Q: What does r²SCAN with HSE06 band edges give for the Pr_i defect in aragonite-type PrBO3?
A: The zero phonon line (hole capture at charge +2) is 3.95 eV, the relaxation energy (hole capture at charge +2) is 0.98 eV, the mean phonon energy (hole capture at charge +2) is 59 meV, the classical barrier to nonradiative capture (hole capture at charge +2) is 2.23 eV, the emission peak if radiative (hole capture at charge +2) is 2.96 eV and the emission width at 300 K (hole capture at charge +2) is 0.63 eV.